DFT results

| formula | space group | system | method | remark | result |
|---|---|---|---|---|---|
| zinc sulfide | P63mc | wurtzite, uniaxial tension along [2-1-10], all other stress components relaxed | r2SCAN | - | dilatation at 15% applied strain in tension 4.2 %; dilatation at 17.5% applied strain in tension 4.3 %; dilatation at 20% applied strain in tension 4.3 %; dilatation at 22.5% applied strain in tension 4.2 %; dilatation at 25% applied strain in tension 4.1 %; dilatation at 27.5% applied strain in tension 3.6 % |
| W | Im-3m | ordered alloy with S on 1 of 16 W sites, neutral W15S cell of symmetry P4mm, in tension along [100], other stresses relaxed | r2SCAN | the cell distorts with no load, and only one orientation of that was followed | dilatation at 11.2% applied strain in tension 4.6 %; dilatation at 12.5% applied strain in tension 4.9 %; dilatation at 15% applied strain in tension 5.5 %; dilatation at 17.5% applied strain in tension 6.2 %; dilatation at 20% applied strain in tension 6.8 % |
| indium arsenide | F-43m | under uniaxial tension along [211], all other stress components relaxed | r2SCAN | - | dilatation at 1% applied strain in tension 0.4 %; dilatation at 2.5% applied strain in tension 1.1 %; dilatation at 5% applied strain in tension 2.3 %; dilatation at 7.5% applied strain in tension 3.5 %; dilatation at 10% applied strain in tension 4.7 %; dilatation at 12.5% applied strain in tension 6.0 % |
| ruthenium | Fm-3m | under uniaxial tension along [221], all other stress components relaxed | r2SCAN | past the first instability in r2SCAN | dilatation at 17.5% applied strain in tension 8.7 % |
| copper | Fm-3m | ordered alloy formed by replacing 1 out of every 16 Cu atoms with Cd, charge-neutral Cu15Cd supercell (Im-3m) under uniaxial tensile stress along [110] | r2SCAN | - | dilatation at 1% applied strain in tension 0.3 %; dilatation at 2.5% applied strain in tension 0.7 %; dilatation at 5% applied strain in tension 1.1 %; dilatation at 6.2% applied strain in tension 1.3 %; dilatation at 7.5% applied strain in tension 1.3 %; dilatation at 10% applied strain in tension 1.2 % |